Calculated properties

Within r²SCAN, Sn in +1% strained Si(001) in the presence of Br (Δμ = 0 eV) is found to have a clearing potential of -1.09 eV and a distance to a phase boundary of 1.1 eV.